m-HfO2, +1% biaxial strain in the (001) plane; PW91; mean electron effective mass 1.47 electron masses